Computed values

compound  case  functional  remark  log k (base 10, k in s⁻¹) for the surface reaction from the adsorbed state at 250 °C
amorphous SiO2 with 4.1 OH per nm²  reaction Mo(CO)6 → Mo(CO)5* + CO at a full inhibitor layer of butanoic acid (bound by nPrCOOH + OH* → C4H7O2* + H2O; 3.4 per nm²), 1.45 nm² cell, gas at 10 Pa  transition-state theory on HSE06-D3(BJ)//r²SCAN+rVV10  not checked against measurements; one patch of a glass that a learned potential made; the slab has a lower form; with estimated vibrations  -2.9
non-crystalline Si₃N₄ with 4.3 surface NH₂ and 4.3 surface NH per square nanometer  reaction N-H* + HfCl4 → N-HfCl3* + HCl at a full inhibitor layer of butyltrihydroxysilane (bound by Si(nBu)(OH)3 + NH2* → SiC4H11O3* + NH3; 3.4 per nm²), 1.16 nm² cell, gas at 10 Pa  transition-state theory on optB88-vdW//r²SCAN+rVV10  not checked against measurements; an unconfirmed saddle; its edge-sharing tetrahedra may be unusually reactive; one patch of a glass that a learned potential made; the slab has a lower form; with estimated vibrations  -10.1